* hcp Ti(0001) / C11b MoSi2(110) junction, bottom-to-top order, 7:3 surface-cell match, maximum strain 0.5%, 19° twist between close-packed rows of successive crystals: PBEsol (remark: the same calculation in r2SCAN missed its lab check; an idealized interface) Ti/MoSi2 work of adhesion, Ti lower and MoSi2 upper 4.31 J/m^2
* (21-33)-twin boundary in AlB2-prototype TiB2: r²SCAN (remark: not checked against measurements) work of separation W_sep to relaxed, clean crystal surfaces 3.21 J/m^2, W_sep (perfect crystal, cleaved on the boundary planes) 6.85 J/m^2
* SiH4(ad) + Cl(ad) → SiH3(ad) + HCl(ad) on IrSi(011) (Si termination, b < a < c): harmonic transition-state theory on RPBE//rev-vdW-DF2 log₁₀(k_1/s⁻¹), forward step, per site with θ = 1 for each adsorbed reactant, T = 200 °C -2.1, log₁₀(k_1/s⁻¹), forward step, per site with θ = 1 for each adsorbed reactant, T = 300 °C 0.3, log₁₀(k_1/s⁻¹), forward step, per site with θ = 1 for each adsorbed reactant, T = 400 °C 2.0, log10 k_b (s⁻¹ per site, unit coverages) at 300 °C 1.6
* amorphous HfO2 with 6.7 OH per nm², reaction Ru(tmm)(CO)3 → Ru(tmm)(CO)2* + CO (Ru(tmm)(CO)3 = tricarbonyl(trimethylenemethane)ruthenium) at a full inhibitor layer of (dimethylamino)trimethylsilane (bound by SiMe3(NMe2) + H* → SiC3H9* + C2H7N; 2.5 per nm²), less one molecule per cell,, 1.19 nm² cell, gas at 10 Pa: transition-state theory on optB88-vdW//r2SCAN+rVV10 (remark: not checked against measurements; one patch of a glass that a learned potential made; with estimated vibrations) Arrhenius-form activation energy for release of the gaseous product from the surface at 250 °C 0.30 eV, lg(k_des/s⁻¹) for gaseous product desorption, T = 250 °C 11.0
* the reaction CHCHCHC* → CHCHC* + CH* on Ni/Si-terminated NiSi(010) (axes b < a < c): RPBE//rev-vdW-DF2 (remark: the surface itself rearranges) E_TS − E_IS, with the adsorbed reactant as initial state 1.83 eV
* Si0.5Ge0.5(100)-(2×1), with one H on each dimer atom, after adsorbing 13.1 O per nm², removal of one surface atom as SiO(g), 1.23 nm² cell: HSE06//r2SCAN+rVV10 (remark: not checked against measurements; a rebuilt layer, which a real surface needn't reach; an upper bound; one random arrangement of the alloy) ΔE_removal at the most favorable site found, with any ligands drawn from the surface 5.40 eV
* F-terminated wurtzite ZnO(10-10) with 11.9 F/nm², reaction Zn* + 2 F* + 2 SiBr4(g) → Zn vacancy + ZnBr2(g) + 2 SiFBr3(g) at a top Zn atom (originally bonded to 4 F and 1 O), 1.34 nm² surface cell: RPBE//r2SCAN+rVV10 (remark: r2SCAN+rVV10 missed its lab check on which materials etch; the surface is metastable, as it has a lower form) overall reaction energy per atom removed -1.06 eV
* amorphous InGaZnO4 with a surface OH density of 6.9 nm⁻², Al atom (bonded to 3 Cl, and to O of the surface) of intact adsorbed AlCl3, coverage 0.86 × 10¹⁴ cm⁻²: r2SCAN+rVV10 (remark: one small patch, and a learned potential made the glass; the surface is metastable, as it has a lower form; a bond of the surface opens) Al-Cl bond length (min) 2.14 Å, longest Al–Cl bond 2.21 Å, r(Al_ads–O_surf) 1.74 Å, vertical distance above the highest heavy atom of the adsorbate-free surface 1.0 Å
* gas-phase DEA reaction GaF(OH)2 + e⁻ → Ga(OH)2⁻ + F: r2SCAN-D4//ωB97X-D3(BJ) (remark: not checked against measurements) thermochemical threshold at 0 K 3.30 eV
* dissociation of adsorbed CH3CNHCH3 into adsorbed CH3CNHCH2 and H on Ru(10-15): harmonic transition-state theory on r2SCAN+rVV10//rev-vdW-DF2 (remark: the same calculation in rev-vdW-DF2 missed its lab check on barriers) base-10 logarithm of the forward reaction rate constant in s⁻¹ at 200 °C 7.6, base-10 logarithm of the forward reaction rate constant in s⁻¹ at 300 °C 8.4, base-10 logarithm of the forward reaction rate constant in s⁻¹ at 400 °C 9.0, log10 k_b (s⁻¹ per site, unit coverages) at 300 °C 4.5
* amorphous SiO2 with 4.1 OH per nm², full inhibitor layer of chlorotrimethylsilane (bound by SiMe3Cl + H* → SiC3H9* + HCl), 1.45 nm² cell, 2.8 molecules per nm²: rev-vdW-DF2//r2SCAN+rVV10 (remark: r2SCAN+rVV10 missed its lab check on layers' densities and losses; one patch of a glass that a learned potential made; the slab has a lower form; this layer may not form) reaction energy per molecule, averaged over the layer -0.14 eV, reaction energy for re-adsorption of the most weakly bound molecule 0.13 eV
* the Σ55 (756)[11-2] symmetric tilt grain boundary in bcc Mo: PBEsol + Landauer transport (remark: the same calculation in r2SCAN missed its lab check) areal resistance 0.758 fΩ m², mean electron reflectivity 48.6 %, specific Landauer conductance (per unit area) 0.6420 ×10¹⁵ S/m²